At the PET-OMAD-S (machine-learned potential) level, Hf₂ZrBC₂ [P3m1] shows a lowest zone-center optical phonon frequency (negative if imaginary) of 118.6 cm-1.
According to DFT-PBEsol, Ta₃VO₁₀ [Pm] has a density ρ of 6.696 g/cm³, a mean nearest-neighbor separation of 1.859 Å, an a of 3.879 Å, a b lattice parameter of 3.790 Å, a length of lattice vector c of 12.72 Å and a β angle of the conventional unit cell of 90.23 degrees.
At the HSE06@PBE level, Ca₂ZnF₆ [Immm] shows a calculated lowest direct bandgap of 7.729 eV.
At the PET-MAD-S 1.6 (machine-learned potential) level, NaLaMoO₅ [P4/nmm] (remark: without LO-TO splitting) shows a top zone-centre optical mode of 872 cm-1.